| formula | method | remark | CBM of TiO2 above the VBM of Si [eV] |
|---|---|---|---|
| a-TiO2 on top of Si(001) | r2SCAN with hybrid band edges | a learned potential made the glass; doubtful; this method failed its lab check | 1.20 |